crystal & symmetry & theory & elastic tensor component C$_{13}$ [GPa] & elastic tensor component C$_{33}$ [GPa] & elastic tensor component C$_{44}$ [GPa] & isotropic Poisson ratio (VRH) & longitudinal wave velocity of the polycrystalline aggregate [km/s] & shear sound speed (polycrystalline) [km/s] \\
\hline
Y2AgSn & P4/mmm & HSE06 & 55.30 & 91.90 & 41.53 & 0.299 & 4.042 & 2.166 \\